- RbMnCl3·2H2O (P-1), (011) surface, ending in Rb over Cl: r²SCAN+U local magnetic moment of the topmost Mn atoms 4.20 Bohr magnetons